When SnGeSi4N8 (Pm) (-1.5% biaxial strain in the (001) plane) is calculated with PBE, the electron effective mass m* is 0.48 mₑ. When monoclinic Al<sub>2</sub>B<sub>3</sub>N<sub>3</sub>P<sub>2</sub> (Cm, #8) (under 5 GPa) is calculated with LAK (remark: doubtful), the electron effective mass m* is 0.49 mₑ.